DFT results

| crystal | symmetry | case | functional | result |
|---|---|---|---|---|
| ZrTi4N5 | I4/m | (001) surface, 4.3 Å film | DFT (PBEsol) | density of states within about 0.2 eV of the Fermi level 0.481 states/eV per atom |
| tetragonal ordered In$_{0.5}$Ga$_{0.5}$N | P$\bar{4}$m2 | V$_{In}^{0}$ defect, under -0.5% of biaxial strain in the (001) plane (on the ordered crystal's own axes), 32-atom cell | DFT (LDA) | computed gap between filled and empty levels 0.000 eV |
| tetragonal Ru$_2$TaTi | P4/mmm | Zr$_{Ti}$ defect, 1 in 8 | DFT (PBEsol) | substitution energy 0.5 eV |
| tetragonal Hf$_4$N$_5$Sc(0 0 1) surface | I4/m | 4.5 Å film | DFT (PBE) | surface energy 1.5 J/m2 |